Computed values

Task: estimate the DFT (PBEsol) result for Ba2 O8 Sn3 (#12).
Answer: hole mass (harmonic mean over directions) 2.100 m_e, shear modulus (Hill average) 35.86 GPa, Young's modulus (Hill average) 96.37 GPa, Poisson's ratio (Hill average) 0.344 and longitudinal speed of sound in a polycrystal 4.999 km/s

Q: What does vdW-DF give for Ca1 Ga1 Hf1 Ir1 (#216)?
A: The hole mass (harmonic mean over directions) is 0.543 m_e.

Task: estimate the MS0 result for a 2D slab of Bi1 Br1 Po1 (#156) (2-layer-thick film).
Answer: hole mass (harmonic mean over directions) 0.939 m_e

Task: estimate the r2SCAN meta-GGA result for MgAg2GeSe4 (C2).
Answer: hole mass (harmonic mean over directions) 0.382 m_e and median energy of the optical transitions 4.826 eV

Q: What does GLLB-SC give for Ba2 H2 S1 (#164)?
A: The hole mass (harmonic mean over directions) is 0.898 m_e.

Q: What does r2SCAN meta-GGA give for In1 Li1 Mg1 O3 (#44) (remark: doubtful)?
A: The hole mass (harmonic mean over directions) is 1.159 m_e.

Q: What does r2SCAN+rVV10+SOC give for Se10 Sn3 Zr2 (#12)?
A: The hole mass (harmonic mean over directions) is 0.474 m_e.

Task: estimate the r2SCAN+D3(BJ) result for a sheet of Hf2SnS6 (P-31m) (1 layer).
Answer: hole mass (harmonic mean over directions) 0.334 m_e

Q: What does MS1 give for Cs2AgRhF6 (Fm-3m) (remark: doubtful)?
A: The hole mass (harmonic mean over directions) is 7.756 m_e.

Task: estimate the r2SCAN+rVV10 result for Pb3Sn2Se4Te (R3m).
Answer: hole mass (harmonic mean over directions) 0.119 m_e

Q: What does rVV10 give for a 2D slab of Mo4 S10 W1 (#8) (2-layer-thick film)?
A: The hole mass (harmonic mean over directions) is 0.990 m_e.

Task: estimate the rVV10 result for a 2D slab of Ga1 In3 S1 Se3 (#6) (2-layer-thick film).
Answer: hole mass (harmonic mean over directions) 2.467 m_e

Q: What does rMS-RPBEl give for In1 La1 Mg1 O6 Si1 (#82) (remark: doubtful)?
A: The hole mass (harmonic mean over directions) is 3.163 m_e.

Task: estimate the HSE06 hybrid DFT result for Be1 S2 Zn1 (#8).
Answer: hole mass (harmonic mean over directions) 0.470 m_e

Task: estimate the r2SCAN+D3(BJ) result for a 2D slab of bismuth sulfobromide (BiSBr) (#11) (5-layer-thick film).
Answer: hole mass (harmonic mean over directions) 1.591 m_e

Task: estimate the vdW-DF result for tin monoxide (SnO) (#29).
Answer: hole mass (harmonic mean over directions) 1.161 m_e

Task: estimate the r2SCAN+D3(BJ)+SOC result for MoSSe (R3m).
Answer: hole mass (harmonic mean over directions) 0.861 m_e

Q: What does r2SCAN meta-GGA give for Cs2 F4 In1 K1 (#8)?
A: The hole mass (harmonic mean over directions) is 2.591 m_e, the shear modulus (Hill average) is 6.14 GPa, the Young's modulus (Hill average) is 16.68 GPa, the energy of mixing from Cs3InF4 and K3InF4 in the R3m structure is 26.77 meV/atom, the Poisson's ratio (Hill average) is 0.358 and the longitudinal speed of sound in a polycrystal is 2.593 km/s.

Task: estimate the r2SCAN meta-GGA result for Sr2Ca2SnPb3Te8 (C2/m).
Answer: hole mass (harmonic mean over directions) 0.319 m_e and energy of mixing from SrCaSn2Te4 and SrCaPb2Te4 in the P2/m structure -0.922 meV/atom

Q: What does DFT-LDA give for a 2D slab of indium(III) sulfide (In2S3) (#55) (2-layer-thick film)?
A: The hole mass (harmonic mean over directions) is 0.544 m_e.

Task: estimate the r2SCAN+D3(BJ) result for a 2D slab of Ca1 P1 S3 (#148) (2-layer-thick film).
Answer: hole mass (harmonic mean over directions) 2.396 m_e

Q: What does r2SCAN+rVV10 give for Cl6 K2 Li1 Sc1 (#87) (remark: doubtful)?
A: The hole mass (harmonic mean over directions) is 1.866 m_e.

Task: estimate the DFT (PBEsol) result for Al3 In2 P2 Sb3 (#44).
Answer: hole mass (harmonic mean over directions) 0.152 m_e and energy of mixing from In5P2Sb3 and Al5P2Sb3 in the Imm2 structure -4.681 meV/atom

Q: What does vdW-DF2 give for CdSiAsP (I212121)?
A: The hole mass (harmonic mean over directions) is 0.089 m_e and the energy of mixing from CdSiP2 and CdSiAs2 in the I-42d structure is 10.47 meV/atom.